Crystal; Space group; Case; Method; Remark; Result
(11-20)-oriented CaAu2Al surface; R-3m, No. 166; 8.9 Å film; r²SCAN; -; WF 4.02 eV
scandium aluminate perovskite; -; -; HSE06; -; "calculated width of the largest electronic gap close to EF 6.645 eV; calculated gap between the highest occupied and lowest unoccupied levels 6.645 eV"
PdNiGe; P4/nmm; Fe substituting for Ni, 25% Fe; OFR2; -; "density of states N(E) averaged over approximately EF ± 0.4 eV 0.387 states/eV per atom; electron spin polarization in an energy window around EF -46.91 %; total magnetic moment per cell 1.689 μ_B; largest local spin magnetic moment μ_spin 1.878 μ_B"
Mg4SnTe2Se3; Cm, No. 8; -; r2SCAN+rVV10; doubtful: it includes the strain energy of another functional's geometry; formation energy from the elements -1.02 eV atom⁻¹
BeNaAgSiSe4; I-4, No. 82; -; PBEsol; -; static εr 9.6
Au2Pd3Sn2; C2/m, No. 12; Ga_{Au} defect, 1 in 8; PBEsol; -; density of states N(E) averaged over approximately EF ± 0.4 eV 0.347 states/eV per atom
NbW3Se8; Imm2; Sb substituting for W (site 1 of 2), 1 in 6; vdW-DF; doubtful: it includes the strain energy of another functional's geometry; ΔE_sub 2.93 eV
Nb5Ge2Sb; Fmmm, No. 69; Cd_{Sb} defect, 1 in 4; r2SCAN+SOC; -; ΔE_sub 1.21 eV
TaW2MoS8; Cm, No. 8; Se_{S} defect (site 1 of 8), 1 in 32; MGGAC; -; density of states N(E) averaged over approximately EF ± 0.4 eV 0.226 states/eV per atom
Heusler Co2MnGa; Fm-3m; Cr substituting for Mn, 1 in 8; MACE-MPA-0 (machine-learned potential); -; ΔE_sub 0.63 eV
Zr2NiCu; P2_1/m, No. 11; -; vdW-DF-C09; doubtful: it includes the strain energy of another functional's geometry; formation energy from the elements -0.29 eV atom⁻¹
Y6ZrO12; R-3, No. 148; O_{i}⁰ defect, 38-atom cell, from the pure elements; HSE06; doubtful: it includes the strain energy of another functional's geometry; formation energy E_f 0.23 eV
Na4H12N8C8O11F; Cm, No. 8; -; PBEsol; -; "calculated width of the largest electronic gap close to EF 1.207 eV; calculated gap between the highest occupied and lowest unoccupied levels 0.771 eV"
Cd6S5Se; C2, No. 5; Va_{S}⁰ defect (site 1 of 3), 36-atom cell; r²SCAN; -; "average outward displacement of the defect's nearest neighbors -0.280 Å; maximum displacement of a host atom from its unrelaxed position 0.611 Å"
Ba2Pt5Au5; Pmmm, No. 47; Hg_{Au} defect (next to 2 Au and 4 Pt), 10% Hg; r2SCAN+SOC; -; density of states N(E) averaged over approximately EF ± 0.4 eV 0.428 states/eV per atom
Mo5S3Se7; Cm, No. 8; ultrathin sheet, 1 layer; HISS+SOC; -; calculated energy band gap 1.90 eV
LaCN2F; Cmcm, No. 63; Ti_{La} defect, 1 in 6; HSE06; -; "a-axis lattice constant 3.698 Å; cell parameter along the b axis 9.041 Å; cell parameter along the c axis 7.677 Å; average of the 9 shortest interatomic distances from the doping site 2.402 Å; volume change per atom -3.201 %"
ZrAg5; P4/mmm; -; r²SCAN; -; volume 18.1 Å³/atom
(1 1 0)-oriented SnSi2Ge3 surface; C2/m, No. 12; 7.9 Å film, hydrogen-capped; HSEsol; -; calculated energy band gap 1.53 eV
CaCu5-type NdPt5; -; Y_{Nd} defect, 1 in 6; r²SCAN; -; "density of states N(E) averaged over approximately EF ± 0.4 eV 0.985 states/eV per atom; electron spin polarization in an energy window around EF 38.55 %; total magnetic moment per cell 16.38 μ_B; largest local spin magnetic moment μ_spin 3.294 μ_B"
K4BaU3O12; Im-3m; -; HSE06; -; "calculated width of the largest electronic gap close to EF 3.924 eV; calculated gap between the highest occupied and lowest unoccupied levels 3.924 eV"
InGeTe3; P-31m, No. 162; ultrathin sheet, 1 layer; SG4; doubtful; CBM effective mass 0.11 m₀
MoVC2; P-3m1; (10-10) surface, 5.0 Å film; HSE06; doubtful: it includes the strain energy of another functional's geometry; surface energy σ 2.10 J m-2
BaNi2Al9; P6/mmm, No. 191; Fe_{Al} defect (2-fold site), 1 in 18; PBEsol; -; "density of states N(E) averaged over approximately EF ± 0.4 eV 0.387 states/eV per atom; electron spin polarization in an energy window around EF -26.22 %; total magnetic moment per cell 2.286 μ_B; largest local spin magnetic moment μ_spin 2.158 μ_B"
TiRhAs; -; (110) film, about 8 Å thick (on the ordered crystal's own axes), with P for the outermost As; HSE06; -; electron affinity (EA) 3.61 eV
W5MoAl2; P-4m2; neutral Al vacancy, 32-atom cell; BEEF-vdW; -; density of states N(E) averaged over approximately EF ± 0.4 eV 0.382 states/eV per atom
(1 1 0)-oriented Ag5Cu surface; P4/mmm, No. 123; 8.1 Å film; r²SCAN; doubtful; density of states N(E) averaged over approximately EF ± 0.2 eV 0.281 states/eV per atom
(11-20)-oriented TaMoN2 surface; P-3m1, No. 164; 5.7 Å film; r²SCAN; -; WF 3.68 eV
MgHgZn2S4; I-42m; Cu substituting for Hg, 1 in 4; PET-OMat-S (machine-learned potential); -; ΔE_sub 0.21 eV
(11-20)-oriented GaAl3BAs5 surface; R3m, No. 160; 5.8 Å film; MS-PBEl; -; ionisation energy 4.75 eV
(0 1 0)-oriented Ba2N2At surface; C2/c, No. 15; 8.8 Å film; HISS; -; ionisation energy 2.59 eV
(11-20)-oriented CaYRh4Sn2 surface; P-6m2, No. 187; 6.7 Å film; HSE06; -; calculated energy band gap 0.00 eV